compound  space group  case  functional  result
Zn4As2Se  Cmcm  Bi replacing As (6-fold site), sublattice concentration 1/8  HSE06 hybrid DFT  calculated widest band gap in the vicinity of the Fermi level 0.824 eV; calculated HOMO-LUMO energy gap ΔE_HL 0.824 eV
Ag2In  Pnma  neutral In-on-Ag antisite (site 1 of 2), 24-atom cell, Ag-rich  DFT (PBEsol)  energy of formation 0.7 eV